Calculations on Cu$_{4}$O$_{5}$ (C2/c, No. 15) with r²SCAN yield a computed bandgap energy of 0.18 eV. Calculations on Ba2NI (R-3m) with r2SCAN+rVV10 yield a computed bandgap energy of 1.26 eV. With r²SCAN, we obtain for LiAuF$_{4}$ (C2/m, No. 12) a computed bandgap energy of 2.71 eV. With r2SCAN+rVV10, we obtain for KPbF$_{3}$ (Cmcm, No. 63) a computed bandgap energy of 3.84 eV. Calculations on LiScBr$_{4}$ (Pmc2$_{1}$, No. 26) with r2SCAN+rVV10 yield a computed bandgap energy of 2.66 eV. With r2SCAN+rVV10, we obtain for HgTlSi$_{7}$As (P3m1, No. 156) a computed bandgap energy of 0.00 eV. With PBE, we obtain for LuScBr3Cl3 (R3) a computed bandgap energy of 3.44 eV. Calculations on Cs5TlPo2S (Amm2) with HSE06 yield a computed bandgap energy of 2.14 eV. Measurements on AlP (F-43m) find a band gap of 2.45 eV (300 K, indirect). With evGW0, we obtain for wurtzite AlP a computed bandgap energy of 3.14 eV. With HSE06+D3, we obtain for Cu$_{3}$I$_{2}$Cl (Cmc2$_{1}$, No. 36) a computed bandgap energy of 2.70 eV. With DD-r2SCANH, we obtain for K$_{2}$TiO$_{3}$ (Cmcm, No. 63) a computed bandgap energy of 6.93 eV. Calculations on Cs$_{2}$AuTlGe$_{4}$ (Pmmn, No. 59) with HSE06 yield a computed bandgap energy of 0.46 eV. With r2SCAN+rVV10, we obtain for Tl$_{2}$CuF$_{4}$ (I4/mmm, No. 139) a computed bandgap energy of 0.52 eV. With r2SCAN+U+rVV10, we obtain for K$_{2}$NiVF$_{6}$ (P4/mmm, No. 123) a computed bandgap energy of 1.16 eV. With HSEsol, we obtain for NaAgSnSe$_{2}$ (P$\bar{3}$m1, No. 164) a computed bandgap energy of 0.00 eV. With r2SCAN+rVV10, we obtain for Tl$_{3}$OI (Pnma, No. 62) a computed bandgap energy of 1.15 eV. Calculations on KAlH4 (I41/amd) with HSE06 yield a computed bandgap energy of 5.34 eV. With HSE06, we obtain for LiVCl$_{3}$ (P6$_{3}$22, No. 182) a computed bandgap energy of 4.37 eV. Calculations on NaEr(SO$_{4}$)$_{2}$ (P2$_{1}$/m, No. 11) with r2SCAN0 (remark: 4f levels left out) yield a computed bandgap energy of 8.98 eV. Calculations on BaLuF$_{5}$ (I4/mcm, No. 140) with HSE06 yield a computed bandgap energy of 8.67 eV. With r2SCANh, we obtain for Pb$_{2}$ZnWO$_{6}$ (R3, No. 146) a computed bandgap energy of 3.56 eV. With r²SCAN, we obtain for AgCN (R3m, No. 160) a computed bandgap energy of 3.36 eV. Calculations on Na$_{2}$MgBeF$_{6}$ (Fm$\bar{3}$m, No. 225) with GW (G0W0 from r2SCAN) yield a computed bandgap energy of 12.07 eV. Calculations on Pb$_{2}$Au$_{4}$SeS$_{3}$ (C2, No. 5) with HSE06 yield a computed bandgap energy of 1.92 eV. With DD-r2SCANH with spin-orbit coupling, we obtain for Y2NbReN6 (R3) a computed bandgap energy of 1.93 eV. With r²SCAN, we obtain for HfFe$_{4}$Sn (F$\bar{4}$3m, No. 216) a computed bandgap energy of 0.00 eV. Calculations on PdBrCl (P$\bar{1}$, No. 2) with HSE06 yield a computed bandgap energy of 1.99 eV. Calculations on HfZrSiO$_{6}$ (C2/c, No. 15) with PBE yield a computed bandgap energy of 4.44 eV. Calculations on K$_{2}$LiNiH$_{6}$ (Fm$\bar{3}$m, No. 225) with PBE yield a computed bandgap energy of 0.00 eV. With r2SCAN+rVV10, we obtain for LaPaO4 (I41/amd) a computed bandgap energy of 3.30 eV. Calculations on RbK₃Pt₂Te₄ (Pmmn) with HSE06 yield a computed bandgap energy of 1.54 eV. With HSE06, we obtain for ordered Mg$_{0.2}$Hg$_{0.8}$Te (I$\bar{4}$m2, No. 119) a computed bandgap energy of 0.44 eV.